DFT results

DFT-PBEsol run on Ga5AlN6 in Cmmm, +1% biaxial strain in the (001) plane (remark: doubtful) finished: mean electronic relative permittivity = 7.739, long-wavelength refractive index (mean over directions) = 2.782
DFT-PBEsol run on ScLuS2F2 in Imma (remark: doubtful) finished: mean electronic relative permittivity = 7.491, long-wavelength refractive index (mean over directions) = 2.737